- Bi2MnMgCs (P42/mmc, #131): DFT (r2SCAN) largest atomic magnetic moment 4.32 Bohr magnetons, magnetic polarization J 0.27 T, magnitude of the spin polarisation P at the Fermi energy 100 %, E(lowest non-FM order) − E(FM) 45 meV per magnetic atom